Computed values

We ran DFT-PBEsol on SrCa2Hg3 [P-3m1] and found that its formation energy is -0.60 eV/atom.

When CSi2 [Imma] is calculated with DFT-PBE (remark: doubtful: it includes the strain energy of another functional's geometry), the formation energy is 0.44 eV/atom.

We ran DFT-PBEsol on VHf$_{3}$O$_{8}$ [C222, #21] and found that its formation energy is -3.28 eV/atom.

We ran PET-OMat-S (machine-learned potential) on ordered Ge$_{0.5}$Si$_{2.5}$PN$_{3}$ [Pm, #6] and found that its formation energy is -0.60 eV/atom.

When WTiO4 [Cm] is calculated with PW91 (remark: doubtful: it includes the strain energy of another functional's geometry), the formation energy is -2.46 eV/atom.

We ran SevenNet-0 (machine-learned potential) on Al$_{4}$CuCdO$_{8}$ [F$\bar{4}$3m, #216] and found that its formation energy is -2.38 eV/atom.

When ordered NaTa$_{0.5}$Nb$_{0.5}$O$_{3}$ [P4/m, #83] is calculated with DFT-PBEsol, the formation energy is -2.62 eV/atom.

We ran PET-OMAD-S (machine-learned potential) on InAlGaB$_{5}$N$_{8}$ [Pm, #6] and found that its formation energy is -0.63 eV/atom.

When CdTe (F-43m) is measured, the formation enthalpy is -93 kJ/mol, or -0.48 eV/atom. We ran PET-OMAD-S+D3(BJ) (machine-learned potential) on hexagonal cadmium telluride and found that its formation energy is -0.27 eV/atom.

When NbTi$_{2}$Hf$_{2}$C$_{3}$N$_{2}$ [Imm2, #44] is calculated with DFT-r2SCAN, the formation energy is -1.34 eV/atom.

When AgPtMg$_{2}$ [P4/mmm, #123] is calculated with MACE-MPA-0 (machine-learned potential), the formation energy is -0.57 eV/atom.

When In$_{6}$P$_{5}$As [R3, #146] is calculated with PET-OMAD-S (machine-learned potential), the formation energy is -0.20 eV/atom.

When a freestanding sheet of MoPI [P6$_{3}$mc, #186] (1 layer) is calculated with DFT-r2SCAN (remark: doubtful: it includes the strain energy of another functional's geometry), the formation energy is 0.09 eV/atom.

We ran PET-OMAD-S+D3(BJ) (machine-learned potential) on LaYGeI2 [R3m] and found that its formation energy is -1.42 eV/atom.

We ran DFT-r2SCAN on TaAlTe$_{4}$ [P2/m, #10] (remark: doubtful: it includes the strain energy of another functional's geometry) and found that its formation energy is -0.35 eV/atom.

When Nb$_{2}$Ta$_{2}$Sr$_{2}$Ba$_{3}$O$_{15}$ [P3m1, #156] is calculated with DFT-r2SCAN, the formation energy is -3.26 eV/atom.

When In$_{3}$SbS$_{4}$ [I$\bar{4}$3m, #217] is calculated with AM05, the formation energy is -0.07 eV/atom.

In the lab, AlAs (F-43m) shows a formation enthalpy of -29 kcal/mol. We ran DFT (LDA) on zinc-blende AlAs [F-43m] (remark: doubtful: it includes the strain energy of another functional's geometry) and found that its formation energy is -0.46 eV/atom.

In experiments on TiO2 (phase not stated), the formation enthalpy is -224.6 kcal/mol. We ran DFT-PBEsol on titanium dioxide [Pnma, #62] and found that its formation energy is -3.11 eV/atom.

We ran r²SCAN+D3(BJ) on ordered Ba$_{0.5}$Sr$_{0.5}$ZnOS [Amm2, #38] and found that its formation energy is -2.10 eV/atom.

When novgorodovaite (CaCH$_{2}$O$_{3}$Cl) is calculated with DFT-PBE (remark: doubtful: it includes the strain energy of another functional's geometry), the formation energy is -1.66 eV/atom.

We ran PBEsol+D3(BJ) on Cd$_{2}$Au$_{3}$ [C2/m, #12] (remark: doubtful: it includes the strain energy of another functional's geometry) and found that its formation energy is -0.18 eV/atom.

When Ge$_{3}$C$_{2}$ [Cm, #8] is calculated with DFT-PBE, the formation energy is 0.77 eV/atom.

We ran PET-OMat-S (machine-learned potential) on W$_{2}$VCN$_{2}$ [Amm2, #38] and found that its formation energy is -0.44 eV/atom.